## CaSn₂Bi₂ in R3̄m, #166
r2SCAN+rVV10 results
sunlight absorbed by an opaque piece: 42 %
daylight through a 10 nm film: 11 %
width of hyperbolic range: 0.00 eV
mean interband ε2 from 800 to 2500 nm: 24

## Ni₆PtB₃ in P2₁/m, #11
r2SCAN meta-GGA results
resistivity times mean free path along worst axis: 17.3 ×10⁻¹⁶ Ω m²